First-principles data

## MgCdGeSe4 (Pnma)
r²SCAN results
static dielectric constant: 12.6

## potassium scandium rhenium oxide K2ScReO6 (P4mm)
r²SCAN results
static dielectric constant: 22.1